Computed values

## Ta at the Σ5 (310)[001] symmetric tilt grain boundary in bcc Mo, substituting on the most compressed Mo site, one solute atom per 0.78 nm²
r2SCAN meta-GGA results
remark: this method missed its lab check
segregation energy ΔE_seg from a bulk Mo substitutional site (negative if bound): 0.08 eV

## Ta at the coincidence interface of Mo(110) with bcc Ta(110), substituting on the most compressed Mo site, one solute atom per 0.63 nm², matched at 9:8 surface cells, rotated by 19.5°, Ta strained by 1.1% and 1.1%
r2SCAN meta-GGA results
remark: not checked against measurements; an idealized interface, with no sites tried inside the Ta; an atom of the conductor has entered the other material
segregation energy ΔE_seg from a bulk Mo substitutional site (negative if bound): 0.08 eV